| compound | case | functional | remark | result |
|---|---|---|---|---|
| W impurity in the Σ27 (115)/[1$\bar{1}$0] symmetrical tilt grain boundary of fcc Cu | areal solute density 1/1.00 nm⁻² | RPBE | only its sign in r2SCAN was checked against measurements | solute-induced change in the work of separation per solute atom in the Rice-Wang model, lowest-energy site on either fracture surface (negative = embrittling) 0.05 eV |
| Sn at the Σ5 (310)[001] symmetric tilt grain boundary in fcc Ir | one solute atom per 0.94 nm² | r2SCAN | only its sign was checked against measurements | change in ideal work of separation per segregant atom, Rice-Wang thermodynamic model, segregant remaining at its as-fractured site (negative if embrittling) -1.34 eV; ΔW$_{sep}$ per unit area, no solute redistribution after cleavage -0.23 J m⁻² |
| Pd segregant at the Ti-terminated Rh(111)/TiN(111) coincidence interface | areal solute density 1/1.00 nm⁻², commensurate 16:13 surface cells, θ = 13.9°, ε(TiN) = -0.4%, -0.4% | RPBE | the same calculation in r2SCAN missed its lab check; an idealized interface, with no sites tried inside the TiN; the conductor would break within itself first | solute-induced change in the work of separation per solute atom in the Rice-Wang model, solute on the Rh side after fracture (negative = embrittling) -0.31 eV |
| interfacial Ru at coincident Mo(110)/w-AlN(000$\bar{1}$) (N-terminated) | areal solute density 1/0.84 nm⁻², commensurate 6:5 surface cells, θ = 19.5°, ε(AlN) = 1.4%, -0.6% | PBEsol | the same calculation in r2SCAN missed its lab check; an idealized interface, with no sites tried inside the AlN; includes a transfer of charge that parted faces wouldn't have | effect of solute on work of separation, per solute atom, Rice-Wang (positive = cohesion-enhancing, negative = embrittling), AlN-side fracture surface carrying the solute -0.15 eV |
| Zr solute at the Σ3 (111)[1$\bar{1}$0] STGB in fcc Al | areal solute density 1/0.83 nm⁻² | RPBE | only its sign in r2SCAN was checked against measurements; may depend on the cell's size | change in ideal work of separation per segregant atom, Rice-Wang thermodynamic model, segregant remaining at its as-fractured site (negative if embrittling) 0.33 eV |
| Ru substituting for Ti at the coincidence interface of C54 TiSi2(001) with Ti-terminated TiN(111) | solute density one per 1.38 nm², 7:19 coincidence cell, 4.2° rotation, TiN strained by -3.1% and -3.6%, cell setting with a shortest and c longest | PBEsol | the same calculation in r2SCAN missed its lab check; an idealized interface, with no sites tried inside the TiN; the host has moments that may be an artifact; the interface was relaxed in a higher electronic state; the conductor would break within itself first | effect of solute on work of separation, per solute atom, Rice-Wang (positive = cohesion-enhancing, negative = embrittling), TiSi$_2$-side fracture surface carrying the solute 0.19 eV |
| Cu substituting for Ni at the Σ3 (111)[1$\bar{1}$0] symmetric tilt boundary in fluorite NiSi$_2$ | areal solute density 1/0.88 nm⁻² | r2SCAN | not checked against measurements | solute-induced change in the work of separation per solute atom in the Rice-Wang model, lowest-energy site on either fracture surface (negative = embrittling) 0.36 eV; Δ(2γ_int), solute at its most stable site on either fracture surface 0.07 J m⁻²; energy to transfer the solute from a substitutional site in bulk NiSi$_2$ to its most stable site on either fracture surface -0.42 eV |
| interstitial N at the coherent interface of C54 TiSi2(001) with O-terminated α-quartz SiO2(0001) | solute density one per 0.59 nm², 1:1 coincidence cell, 0.1° rotation, SiO$_2$ strained by -2.9% and -3.4%, cell setting with a shortest and c longest | r2SCAN | this method missed its lab check; an idealized interface, with no sites tried inside the SiO2; the host has moments that may be an artifact; the conductor would break within itself first; the fracture surfaces are metastable; the bare oxygen-rich face may have a lower form | effect of solute on work of separation, per solute atom, Rice-Wang (positive = cohesion-enhancing, negative = embrittling), TiSi$_2$-side fracture surface carrying the solute -0.14 eV; change in Griffith work of interfacial separation due to the solute, per unit area, solute on the TiSi$_2$ free surface after cleavage -0.04 J m⁻² |
| Sn at the coincidence interface of Mo(110) with β-Si3N4(0001) | one solute atom per 1.05 nm², matched at 15:2 surface cells, rotated by 19.5°, Si3N4 strained by 3.6% and 1.5% | r2SCAN | this method missed its lab check; an idealized interface, with no sites tried inside the Si3N4; the fracture surfaces are metastable; the parted face has a broken bond, near which the guest sits; includes a transfer of charge that parted faces wouldn't have | effect of solute on work of separation, per solute atom, Rice-Wang (positive = cohesion-enhancing, negative = embrittling), Si$_3$N$_4$-side fracture surface carrying the solute -1.41 eV; change in Griffith work of interfacial separation due to the solute, per unit area, solute on the Si$_3$N$_4$ free surface after cleavage -0.21 J m⁻² |
| interfacial H at coincident Cu(111)/w-AlN(0001) (Al-terminated) | areal solute density 1/0.72 nm⁻², commensurate 13:9 surface cells, θ = 13.9°, ε(AlN) = -2.2%, -2.2% | r2SCAN | this method missed its lab check; an idealized interface, with no sites tried inside the AlN; the conductor would break within itself first | solute-induced change in the work of separation per solute atom in the Rice-Wang model, solute on the Cu side after fracture (negative = embrittling) -0.38 eV |
| B at the coincidence interface of Ru(0001) with N-terminated wurtzite AlN(000-1) | one solute atom per 0.76 nm², matched at 4:3 surface cells, rotated by 30°, AlN strained by 0.5% and 0.5% | RPBE | the same calculation in r2SCAN missed its lab check; an idealized interface, with no sites tried inside the AlN; includes a transfer of charge that parted faces wouldn't have | effect of solute on work of separation, per solute atom, Rice-Wang (positive = cohesion-enhancing, negative = embrittling), AlN-side fracture surface carrying the solute -3.52 eV |
| Si substituted at Ni sites of the NiAl(110)/wurtzite AlN(000$\bar{1}$) coincidence interface, N-terminated on the AlN side | areal solute density 1/0.93 nm⁻², commensurate 8:11 surface cells, θ = 12.4°, ε(AlN) = 3.7%, -2.7% | r2SCAN | this method missed its lab check; an idealized interface, with no sites tried inside the AlN; the conductor would break within itself first | effect of solute on work of separation, per solute atom, Rice-Wang (positive = cohesion-enhancing, negative = embrittling), NiAl-side fracture surface carrying the solute -0.33 eV; change in Griffith work of interfacial separation due to the solute, per unit area, solute on the NiAl free surface after cleavage -0.06 J m⁻² |